{"compound": "Sc5AsS5", "space_group": "C2/m", "method": "DFT-r2SCAN", "resistivity at 300 K of a square wire 8 nm wide in r2SCAN, with any correction for spin-orbit coupling [μΩ cm]": 35.9, "Drude lifetime of the electrons at 300 K in r2SCAN, with any correction for spin-orbit coupling [fs]": 14.0, "phonon-limited resistivity at 77 K by Ziman's formula [μΩ cm]": 2.45, "plasma energy in r2SCAN, with any correction for spin-orbit coupling [eV]": 3.70, "rise of the phonon-limited resistivity with temperature at 300 K in r2SCAN, with any correction for spin-orbit coupling [% per K]": 0.394, "ratio of the highest to the lowest resistivity by direction in r2SCAN, with any correction for spin-orbit coupling": 1.45}